GW (G0W0 from r²SCAN) run on BiCuO2 (P63/mmc), on the lattice of YCuO2 finished: calculated band gap = 0.82 eV
HSE06 hybrid DFT run on Rb2ScInI4Br2 (#2) finished: calculated band gap = 2.90 eV
optPBE-vdW run on CaAl2C2 (#164), at 2 GPa finished: calculated band gap = 0.90 eV
DD-r²SCANH run on NaY2AgSe4 (#10), at 2 GPa finished: calculated band gap = 2.76 eV
HSE06 hybrid DFT run on α-gallium oxide finished: calculated band gap = 4.56 eV; vs expt.: band gap 5.1 eV (α, corundum)
WC run on CsAuS (#63) finished: calculated band gap = 1.74 eV
HSE06 hybrid DFT run on K2ScSbTe3S (#6), uniaxial strain ε = +2.4% along [001] finished: calculated band gap = 1.92 eV
DFT (PBEsol) run on L10 TaIr, uniaxial strain ε = +1% along [100] finished: calculated band gap = 0.00 eV
DFT (PBEsol) run on stannite Ag2CoSnS4, +1.6% isotropic strain within the (100) plane finished: calculated band gap = 0.00 eV
DFT (PBEsol) run on MgTlInSnS4 (I222) finished: calculated band gap = 0.19 eV
HSE06 hybrid DFT run on Ba3Sr3P3ICl2 (Cm) finished: calculated band gap = 2.13 eV
HISS run on CdNSe3 (#148) finished: calculated band gap = 0.00 eV
DFT (PBEsol) run on Cs4GaI5 (#79) finished: calculated band gap = 3.23 eV
HISS run on Mg4MnSe2Te3 (#44) (remark: not the ground state) finished: calculated band gap = 2.86 eV
HSE06+D3(BJ) run on HfPt2Se5Te (P3m1) finished: calculated band gap = 0.32 eV
PBEsol+D3(BJ) run on NaSrAs (#216) finished: calculated band gap = 1.39 eV